| formula | symmetry | system | functional | remark | result |
|---|---|---|---|---|---|
| tetragonal TiSiC2 | P-4m2 | -0.8% equibiaxial strain in (110) | PBEsol on HSE06 bands+SOC | doubtful | μ_p at room temperature (isotropic average) 163.3 cm²/Vs; μ_h (300 K, perpendicular to the strained plane) 119.9 cm²/Vs |
| tetragonal Ca2ZnN2 | I4/mmm | - | PBEsol on HSE06 bands+SOC | - | μ_p at room temperature (isotropic average) 31.63 cm²/Vs; mobility of holes parallel to the basal plane at room temperature 39.49 cm²/Vs; μ_h along c at room temperature 15.90 cm²/Vs |
| rhombohedral AlBNAs | R3m | - | PBEsol on HSE06 bands+SOC | doubtful | μ_p at room temperature (isotropic average) 282.8 cm²/Vs; mobility of holes parallel to the basal plane at room temperature 408.3 cm²/Vs; μ_h along c at room temperature 31.89 cm²/Vs; 300 K average hole mobility in the plane of the applied strain 408.3 cm²/Vs; μ_h (300 K, perpendicular to the strained plane) 31.89 cm²/Vs |